We ran PBEsol on a nearest-neighbor H(i)–N(Se) pair in 2H-WSe2 (space group P6_3/mmc) (C_3v-symmetric center with charge 0, 2H host at measured lattice parameters) and found that its bond length N-H (at the defect) is 1.028 Å.
We ran r²SCAN+rVV10 on an N atom (in C11H24N3Zr, which has no bond to the surface; bonded to H, 2 C and Zr) of reacted ZrCp(NMe2)3 (turned into C11H24N3Zr (with H from the slab, with no bond to the surface)) on Ru(0001), with a full layer of H in fcc hollows (coverage 0.99 per nm²) (remark: other products may be lower) and found that its bond length N-H is 1.04 Å, its bond length N-C is 1.48 Å, its bond length N-Zr is 2.37 Å and its height above the adsorbate-free surface's top heavy atom is 3.4 Å.
We ran r²SCAN+rVV10 on an N atom (bonded to H and 2 C, and to W of the surface) of intact adsorbed pyrrole on clean W(110) surface (areal coverage of 0.88 per square nanometer) and found that its bond length N-H is 1.02 Å, its bond length N-C is 1.47 Å, its bond length N-W (to the surface) is 2.21 Å and its height above the adsorbate-free surface's top heavy atom is 2.2 Å.
When an N atom (bonded to H and 2 C; donating an H bond to O) of intact adsorbed imidazole on amorphous HfO2 with 6.7 OH per nm² (coverage 0.84 per nm²) is calculated with r²SCAN+rVV10 (remark: one small patch, and a learned potential made the glass), the bond length N-H is 1.01 Å, the shortest bond length N-C is 1.35 Å, the longest bond length N-C is 1.38 Å, the hydrogen-bond length from H to its acceptor (donated to O) is 2.22 Å and the height above the adsorbate-free surface's top heavy atom is -0.5 Å.
We ran r²SCAN+rVV10 on a surface N atom (bonded to 2 H and Si, and to Hf of the adsorbate; 0.1 Å above the adsorbate-free surface's top heavy atom) beside the adsorbed product of the step N-H* + HfCl4 → N-HfCl3* + HCl on Si(100)-(2×1), with one NH2 and one H on each dimer, and every NH2 on the same side of the row (coverage 0.85 per nm²) (remark: the product may have lower forms) and found that its bond length N-H is 1.02 Å, its bond length N-Si is 1.83 Å and its bond length N-Hf (to the adsorbate) is 2.35 Å.
We ran r²SCAN+rVV10 on an N atom (in a molecule with no bond to the surface; bonded to H, C and N; donating an H bond to O) of intact adsorbed 1,2,4-triazole on amorphous SiO2 surface at a coverage of 4.1 Si-CH3 groups per nm² (areal coverage of 0.69 per square nanometer) (remark: one small patch, and a learned potential made the glass) and found that its bond length N-H is 1.01 Å, its bond length N-C is 1.34 Å, its bond length N-N is 1.35 Å, its hydrogen-bond length from H to its acceptor (donated to O) is 2.25 Å and its height above the adsorbate-free surface's top heavy atom is -3.6 Å.
We ran r²SCAN+rVV10 on an N atom (in C2H11AlHfN3; bonded to H, Al and Hf; donating an H bond to N) of the adsorbed product of the step Hf-N-H* + AlMe3 → Hf-N-AlMe2* + CH4 (earlier: HfCl4 binds at N-H and loses Cl as HCl, then NH3 replaces the grafted group's Cl with NH2, releasing HCl (three times)) on β-Si3N4(0001) surface with 6.0 NH2 and 6.0 NH groups per nm² (areal coverage of 0.67 per square nanometer) (remark: the product may have lower forms) and found that its bond length N-H is 1.01 Å, its bond length N-Al is 1.87 Å, its bond length N-Hf is 1.98 Å, its hydrogen-bond length from H to its acceptor (donated to N) is 2.14 Å and its height above the adsorbate-free surface's top heavy atom is 1.3 Å.
When a surface N atom (bonded to H and Al, and to Hf of the adsorbate; accepting an H bond from N; level with the adsorbate-free surface's top heavy atom) beside the adsorbed product of the step N-H* + Hf(NMe2)4 → N-Hf(NMe2)3* + HNMe2 on NH2/H-terminated AlN(10-10) (one NH2 on each top-layer Al, one H on each top-layer N) (areal coverage of 1.08 per square nanometer) is calculated with r²SCAN+rVV10 (remark: the product may have lower forms), the bond length N-H is 1.02 Å, the bond length N-Al is 1.81 Å, the bond length N-Hf (to the adsorbate) is 2.09 Å and the hydrogen-bond length from H to its acceptor (accepted from N) is 2.28 Å.
We ran r²SCAN+rVV10 on an N atom (bonded to 3 H, and to Mo of the surface) of intact adsorbed NH3 on clean Mo(110) surface (areal coverage of 0.89 per square nanometer) and found that its bond length N-H is 1.02 Å, its bond length N-Mo (to the surface) is 2.29 Å and its height above the adsorbate-free surface's top heavy atom is 2.4 Å.
We ran r²SCAN+rVV10 on a surface N atom (bonded to H and 3 Ga; level with the adsorbate-free surface's top heavy atom) beside reacted MeOH (split into CH3O (on Ga) and H (on N)) on pristine GaN(10-10) (areal coverage of 1.01 per square nanometer) (remark: other products may be lower) and found that its bond length N-H is 1.02 Å, its shortest bond length N-Ga is 1.93 Å and its longest bond length N-Ga is 1.96 Å.
We ran r²SCAN+rVV10 on an N atom (bonded to 2 H and N; donating an H bond to O) of intact adsorbed N2H4 on Ir(111)-(2×2) with 0.25 ML of O in fcc sites (areal coverage of 0.98 per square nanometer) and found that its bond length N-H is 1.02 Å, its bond length N-N is 1.44 Å, its hydrogen-bond length from H to its acceptor (donated to O) is 2.08 Å and its height above the adsorbate-free surface's top heavy atom is 1.8 Å.
We ran r²SCAN+rVV10 on an N atom (bonded to 2 H and C, and to Rh of the surface) of intact adsorbed MeNH2 on clean Rh(111) surface (areal coverage of 1.01 per square nanometer) and found that its bond length N-H is 1.02 Å, its bond length N-C is 1.48 Å, its bond length N-Rh (to the surface) is 2.13 Å and its height above the adsorbate-free surface's top heavy atom is 2.2 Å.
We ran r²SCAN+rVV10 on an N atom (bonded to H, N and C) of intact adsorbed benzotriazole on bare NiAl(110) (coverage 1.08 per nm²) and found that its bond length N-H is 1.01 Å, its bond length N-N is 1.35 Å, its bond length N-C is 1.37 Å and its height above the adsorbate-free surface's top heavy atom is 2.9 Å.
We ran r²SCAN+rVV10 on an N atom (bonded to 2 H and C, and to Al of the surface) of intact adsorbed aniline on a-Al2O3 (7.2 OH/nm²) (areal coverage of 0.90 per square nanometer) (remark: one small patch, and a learned potential made the glass; the surface is metastable, as it has a lower form) and found that its bond length N-H is 1.02 Å, its bond length N-C is 1.44 Å, its bond length N-Al (to the surface) is 2.11 Å and its height above the adsorbate-free surface's top heavy atom is 0.0 Å.
When an N atom (bonded to 2 H, and to 2 Ta of the surface) of intact adsorbed NH2 on bare, distorted (100) surface of cubic TaN (areal coverage of 0.65 per square nanometer) is calculated with r²SCAN+rVV10 (remark: the thin slab distorts; the surface is metastable, as it has a lower form), the bond length N-H is 1.01 Å, the bond length N-Ta (to the surface) is 2.26 Å and the height above the adsorbate-free surface's top heavy atom is 1.3 Å.